Crystal  Space group  Case  Method  Result
Ti3AlN2 MAX phase  -  -  DFT (r2SCAN)  shear modulus 137 GPa; E 332 GPa; transverse contraction ratio 0.21; ρ 4.64 g cm⁻³; B 194 GPa; universal anisotropy index (5G_V/GR + KV/KR − 6) 0.02
RuCoKCl6  C2  -  r²SCAN+U+rVV10  convex hull distance ΔE_hull 34 meV/atom; ρ 2.98 g cm⁻³
CaGeIrO6  P-31c  iridium-193 Mössbauer spectra  DFT (r2SCAN)  iridium isomer shift referenced to metallic iridium 0.86 mm/s
AuCu4Pd  F-43m  -  DFT (r2SCAN)  shear modulus 51.2 GPa; E 139 GPa; transverse contraction ratio 0.36; ρ 11.8 g cm⁻³; B 162 GPa; universal anisotropy index (5G_V/GR + KV/KR − 6) 0.23
SnIn2Mg  P4mm  -  DFT (r2SCAN)  partial DOS of In 5s states at EF per eV and In atom 0.13; partial DOS of In 5p states at EF per eV and In atom 0.32; partial DOS of Sn 5s states at EF per eV and Sn atom 0.094; partial DOS of Sn 5p states at EF per eV and Sn atom 0.51
C16H14N2O5  P-1  -  r²SCAN+rVV10  electron DOS mass mde 6.0 m0; effective density of states for electrons at room temperature 3.7e+20 per cm³; energy offset of the second conduction band from the first 0.10 eV; effective mass of holes 2.0 m0; valence-band density-of-states effective mass 4.3 m0; effective density of states for holes at room temperature 2.3e+20 per cm³
BaAg2InGe  Imm2  -  DFT (r2SCAN)  average volume per atom 24.9 Å³ per atom
In3Hf5  P4/mmm  -  DFT (r2SCAN)  real permittivity ε′ at 633 nm 6.2; ε2 at 633 nm 24